Calculated properties

Formula & Space group & System & Theory & Remark & Result \\
\hline
pristine Cu(111) & - & Zr atom (bonded to 4 N, and to Cu of the surface) of intact adsorbed Zr(NEtMe)4, coverage 0.67 per nm² & r2SCAN ΔSCF on r2SCAN+rVV10 geometries & its lab check passed, but had no case like this; its calibration, in a metal, may not carry over; less sure for a transition metal in a compound & Zr 3d5/2 binding energy (referenced to the Fermi level, calibrated to one measured line) 180.52 eV \\
Au diffusion along the coincidence interface of Cu(111) with Ti-terminated TiN(111) & - & matched at 4:3 surface cells, rotated by 30°, TiN strained by -2.4% and -2.4% & RPBE & the same calculation in r2SCAN missed its lab check; an idealized interface & diffusion activation energy along [$\bar{1}$01], including any defect formation 1.31 eV; diffusion activation energy along [1$\bar{2}$1], including any defect formation 1.31 eV \\
thermal ALD of RuAl on Al-terminated RuAl(100) from Ru(chd)(CO)3, then AlH3(N(CH3)3) & - & doses: 10 Pa for 2 s then 100 Pa for 10 s, with 5 s purges, chd: 1,3-cyclohexadiene & a mean-field microkinetic model on r2SCAN+rVV10//rev-vdW-DF2 (worse than guessing on published processes) & this model missed its lab check; growth from the precursor alone may be false; the model has no sink for the precursor's carbon, so any that stays limits growth; some by-products' volatility is assumed; the cycles deposit an excess of the co-reactant's metal, with solid Al2O3 favoured; the co-reactant alone keeps depositing its own metal & net Ru loading per cycle at T = 400 °C 0.0051 atoms/nm² \\
amorphous gallium-zinc oxide (2:1 Ga:Zn) & - & O atom (bonded to 3 Ga; 3.16 Å from the defect) at an O vacancy holding one H (charge +1; as H on metal; the missing O was bonded to 2 Ga and 2 Zn; nearest metals Ga at 1.7 Å, Ga at 2.2 Å, Zn at 2.5 Å, Zn at 2.5 Å and Zn at 2.9 Å) & DFT (r2SCAN) & such values missed their lab check; a learned potential made the glass & ¹⁷O quadrupolar coupling constant C_Q 5.72 MHz; EFG asymmetry parameter η 0.30 \\
amorphous In-Ga oxide (In:Ga = 1:5) & - & Ga atom (bonded to 4 O; 1.90 Å from the defect) at an O vacancy with two H 4.2 and 7.2 Å away (charge +2; as one H on metal and a hydroxyl; the missing O was bonded to 3 Ga; the metals nearest to the vacant site are Ga at 1.9 Å, Ga at 2.2 Å, Ga at 2.3 Å, Ga at 3.0 Å and Ga at 3.0 Å) & DFT (r2SCAN) & such values missed their lab check; a learned potential made the glass & quadrupole interaction constant C_Q of the ⁷¹Ga nucleus 18.0 MHz; EFG asymmetry parameter η 0.44 \\
SiCl$_4$(ads) → SiCl$_3$(ads) + Cl(ads) on CoSi$_2$(111) (Si termination, Si precoverage 16.1 nm⁻²) & - & 1.12 nm² cell & RPBE//rev-vdW-DF2 & - & transition-state energy relative to the gas-phase reactant 1.43 eV \\
orthorhombic Cu$_3$Al & Pmmn, #59 & freestanding NW (wire axis ∥ [010], D = 0.77 nm), with the a axis shorter than b, 20 atoms per repeat, as Al5Cu15, 300 K, current along the wire & DFT (r2SCAN) & not checked against measurements & G$_{ball}$ 5.92 G₀; conductance per unit cross-section in the ballistic limit 0.980 ×10¹⁵ S/m²; ballistic conductance per area normalized to the bulk value 1.04; relative conductivity σ/σ$_{bulk}$ (constant-τ approximation, same τ for both) 0.745 \\
wurtzite AlN & P6$_3$mc, #186 & complex of an O atom occupying a N lattice site and H at an interstitial site, net spin 1 μB at charge +1 and 0 μB at charge 0 & HISS & one charge is never the lowest (negative U); such values missed their lab check & E$_{rel}$ (q = +1, from the q = 0 geometry) 1.40 eV; S (q = +1, from the q = 0 geometry) 20; accepting-mode phonon energy ħΩ for charge state +1, along the +1/0 configuration coordinate 65 meV; E$_{rel}$ (q = 0, from the q = +1 geometry) 1.78 eV; S (q = 0, from the q = +1 geometry) 23; accepting-mode phonon energy ħΩ for charge state 0, along the +1/0 configuration coordinate 75 meV \\
interface-adjacent O vacancy for o-HfO$_2$(100) on a-SiO$_2$ & - & 1.8 Å into the orthorhombic HfO2 from interface 1, at a site bonded to 3 Hf & hybrid DFT (HSE06) & one site in one model; a metastable level; the defect moves or rebonds away from this site; this method missed its lab check; includes rebonding & optical (+1 → +2) transition level above the o-HfO$_2$ VBM 2.06 eV; mass-weighted distortion ΔQ (+2/+1) 16.4 amu^½ Å \\
amorphous Ga-Zn oxide (Ga:Zn = 1:5) & - & O atom (of those within 4 Å) whose 1s level changes most at interstitial H (charge -1) & HSE06 ΔSCF on r2SCAN geometries & not checked against measurements; a learned potential made the glass; some sites include a lasting rearrangement of the glass; most sites probably have a lower form & 1σ of the O 1s CLS (N = 27 sites) 0.50 eV \\
tetragonal ZrSiO$_4$ & I4$_1$/amd, #141 & Mo at an interstitial site & r2SCAN with HSE06 band edges & a lower state may be missing; less sure for a partly filled d or f shell; the host's gap may be too narrow & (2+/+) double donor level above the valence band 3.96 eV; (2+/+) double donor level below the conduction band 2.49 eV; (+/0) donor level above the valence band 4.81 eV; (+/0) donor level below the conduction band 1.64 eV; (0/2-) transition level above the valence band 5.44 eV; (0/2-) transition level below the conduction band 1.01 eV \\
α-cristobalite SiO2(101) with 4.9 single silanols per nm² & - & band of the rock of CH3 bonded to N (mixed with the bend of NH bonded to C and Hf; the lower in wavenumber of 2 such; one mode per cell) at the reacting site after the step O-HfCl3* + MeNH2 → O-HfCl2(NHMe)* + HCl (earlier: HfCl4 binds at O-H and loses Cl as HCl), 1.6 nm² cell & rev-vdW-DF2 & such values missed their lab check in r2SCAN+rVV10; the product may have lower forms & harmonic frequency 1028 cm-1 \\
monoclinic HfO2 & P21/c & Sn on Hf's site next to Ta on Hf's site, net spin 1 μB at charge -2 and 2 μB at charge -3 & DFT (r2SCAN) & the pair isn't bound at some charges; one charge would lose its carrier to a band; the host also self-traps holes; such energies were too low in their lab check & vertical luminescence energy for valence-band hole capture, initial defect charge -3 4.00 eV \\
cubic Mo$_3$Al & Pm$\bar{3}$n, #223 & Ga diffusion by exchange with a vacancy, starting from Ga on Mo's site and a vacancy of Mo, whose lowest pair has Ga moved to Al's site, rich limits set by the pure elements or spontaneous vacancies, ignoring other compounds & optB86b-vdW on r2SCAN geometries & the same calculation in r2SCAN missed its lab check; an upper bound; diffusion in real samples may be far faster & activation energy for diffusion including vacancy formation in the molybdenum-rich limit 5.33 eV; activation energy for diffusion including vacancy formation in the aluminum-rich limit 5.03 eV \\
Si$_3$H$_8$* → SiH$_3$SiH$_2$SiH$_2$* + H* elementary reaction on Si-terminated IrSi ((011) facet, axes b < a < c) with an F precoverage of 5.1 per nm² & - & 1.57 nm² cell & harmonic transition-state theory on RPBE//rev-vdW-DF2 & any barrier to entering the layer is left out & log10 of the probability of reaction per impinging gas molecule at 300 °C, provided the layer does not block it -9.4 \\
bare rutile GeO$_2$(110) & - & ordered monolayer of the carboxylic acid C13H26O2 (R-COOH → RCOO* + H*, R = dodecyl, H* on a surface anion) & rev-vdW-DF2 & not checked against measurements; sensitive to the slab's thickness; a small difference, which magnifies errors & reaction energy per additional molecule as coverage goes from 2.80 to 3.74 nm⁻² (negative if favourable) -3.0 eV \\
single W impurity atom in fluorosilicate glass (FSG) (SiOF) with 7% F & - & charge 0, mean over cells & r2SCAN+rVV10 on r2SCAN geometries & not checked against measurements; the glass is a bond-switching model; a lower path may be missing; an electronic state is unsure & migration barrier over 10 Å from the lowest-energy site 2.88 eV \\
short-circuited Ru(0001)/HfO$_2$(111)/Ru(0001) capacitor with a polar Pca2_1 film & - & 6 cation planes thick, hcp Ru strained to fit the film, abrupt single-domain model, polarization counted from cubic fluorite, with 1/2 F added for each outermost cation at its top interface, polarized toward the top interface, at the interface that the polarization points away from & r2SCAN+rVV10 & not checked against measurements & height of the first electrode layer above the film's outermost cations 2.90 Å; intralayer buckling of the electrode's 1st layer 0.14 Å; net Bader charge on the half of the electrode adjacent to the interface 1.30 e/nm²; Bader atomic charge averaged over the film's outermost O atoms -1.24 e; max. height of film O above the film's terminating cation layer 0.99 Å \\
diffusion of the interstitial O along the coincidence interface of IrAl(110) with O-terminated α-quartz SiO2(0001) & - & matched at 10:6 surface cells, rotated by 0°, SiO2 strained by 1.4% and -0.6% & DFT (PBEsol) & the same calculation in r2SCAN missed its lab check; an idealized interface; metastable, as the host can rebuild around the defect & migration barrier along [001] 1.65 eV; migration barrier along [1$\bar{1}$0] 1.64 eV; excess migration barrier over bulk for the easiest direction 1.35 eV; migration barrier in the easiest direction minus the bulk's, plus the segregation energy -2.20 eV \\
tetragonal TiAl$_3$ & I4/mmm, #139 & P at an interstitial site, under 1 bar of P2, if no compound forms & RPBE on rescaled r2SCAN geometries & not checked against measurements & log10 of the phosphorus solubility (atoms per host atom) at 100 °C -16.6; log10 of the phosphorus solubility (atoms per host atom) at 400 °C -11.4; log10 of the phosphorus solubility (atoms per host atom) at 800 °C -9.0 \\
gaseous Cu(OH)(iPr-amd) & - & name: (N,N'-diisopropylacetamidinato)(hydroxo)copper & ωB97X-D3(BJ) & - & Cu–O separation 1.783 Å; shortest Cu–N bond length (central atom to ligand) 1.958 Å; longest Cu–N distance from the central atom to a ligand 1.972 Å; N–Cu–N valence angle 67 degrees; minimum N-Cu-O angle 136 degrees; widest N–Cu–O angle 157 degrees \\
a-Si$_3$N$_4$ with 4.3 NH$_2$/nm² and 4.3 NH/nm² & - & C atom (in a molecule with no bond to the surface; bonded to 3 H and N; one of 2 alike) of intact adsorbed SiMe3(NMe2), coverage 0.86 per nm² & PBEsol ΔSCF on r2SCAN+rVV10 geometries & not checked against measurements; one small patch, and a learned potential made the glass; the surface is metastable, as it has a lower form & XPS chemical shift of C 1s with respect to C bonded to 3 H and one N in gaseous (dimethylamino)trimethylsilane -1.01 eV \\
reaction Ti(C2H5)CpCl2* → TiCpCl2* + C2H5* on Al-terminated γ-TiAl(110) & - & - & harmonic transition-state theory on rev-vdW-DF2 & this method missed its lab check on barriers; the program warned about an electronic state & log10(k$_f$/s⁻¹) at 200 °C 6.4; log10(k$_f$/s⁻¹) at 300 °C 7.7; log10(k$_f$/s⁻¹) at 400 °C 8.7; common logarithm of the rate constant of the back reaction in s⁻¹ per site, at 300 °C and unit coverages 2.2 \\
dissociation of adsorbed CH$_3$CH$_2$OH into adsorbed CH$_2$CH$_2$OH and H on CH$_2$CHCH$_2$-precovered Ru(0001) (2.9 CH$_2$CHCH$_2$ per nm²) & - & 1.02 nm² cell & rev-vdW-DF2 & this method missed its lab check on clean surfaces' barriers; any barrier to entering the layer is left out & transition-state energy relative to the gas-phase reactant 0.22 eV \\
reaction of the NH$_2$O⁻ anion with SiH$_2$(OH)–GeH$_3$ (model compound for SiGe) that cleaves the Si–Ge linkage in water & - & 3 further explicit waters, etchant at 1 mol/L, associative path & ωB97M-V/SMD//B3LYP-D4 & this method missed its lab check & product complex (PC) electronic energy relative to infinitely separated reactants -148.9 kJ mol⁻¹ \\
one Ru adatom on H/Si(100)-(2×1) with H–Si–Si–H dimers & - & - & r2SCAN+rVV10 & this method missed its lab check on metal adatoms; functionals disagree on its spin; one such structure, met by chance & E$_{ads}$ (free-atom reference) after it has entered or rearranged the surface -5.006 eV \\
reaction Ta(N(CH$_3$)$_2$)5(g) + Si$_2$H$_6$(g) → Ta(N(CH$_3$)$_2$)4(SiH$_3$)(g) + SiH$_3$N(CH$_3$)$_2$(g) & - & - & PW6B95-D3(BJ)//ωB97X-D3(BJ) & not checked against measurements & ΔH of reaction at 298 K 17.1 kJ mol⁻¹ \\
noncentrosymmetric orthorhombic Pca2₁ polymorph of ZrO$_2$ & - & (011) film at +1% biaxial strain & r2SCAN+rVV10 & - & average polar anion displacement relative to the fluorite structure 0.279 Å \\
SiH$_3$ on CoSi(100) with mixed Co/Si termination and a Me-amd precoverage of 3.2 per nm² & - & 1.56 nm² cell, Me-amd: N,N'-dimethylacetamidinate & rev-vdW-DF2 & this method missed its lab check on clean surfaces; the layer has a lower arrangement that the search missed & energy of formation from SiH$_4$(g) and H$_2$(g) -0.78 eV \\
a-InGaZnO (In:Ga:Zn = 5:1:6) & - & O atom (bonded to 2 In, 1 Ga and 1 Zn at 1.84 to 2.33 Å), defect-free, quenched sample 5 & LAK on r2SCAN geometries & such values missed their lab check; a learned potential made the glass & ¹⁷O quadrupolar coupling constant C_Q 3.62 MHz \\
zeta-Nb$_2$O$_5$ & - & N atom occupying an O lattice site, on the 8f site with 2 Nb neighbours at a mean 1.94 Å & DD-RSH-CAM & an unsure finite-size correction; this method missed its lab check & (7+/5+) transition level above the valence band 2.20 eV; (7+/5+) transition level below the conduction band 2.62 eV \\
wurtzite ZnO with Na on 25% of the cation sites and B on 25% of the cation sites & - & stress-free, one quasi-random Zn24Na12B12O48 cell & r2SCAN+rVV10 & not checked against measurements & a lattice parameter 3.176 Å; c 5.121 Å \\